{"compound": "MgMo2O4", "space_group": "Fd-3m", "system": "external pressure of 3 GPa", "method": "PBEsol", "density of states within about 0.4 eV of the Fermi energy [states/eV per atom]": 0.461}
{"compound": "double perovskite NaLa2TaO6", "system": "-2.4% (010) biaxial strain", "method": "r²SCAN", "longest Na bond length in the first coordination shell [Å]": 2.357, "out-of-plane strain normal to (010) [%]": 2.302}
{"compound": "tellurium", "space_group": "Cmmm", "method": "r²SCAN", "density of states within about 0.4 eV of the Fermi energy [states/eV per atom]": 0.581}
{"compound": "Mg2In2Se5", "space_group": "P-3m1", "method": "HSEsol", "calculated electronic band gap [eV]": 1.39}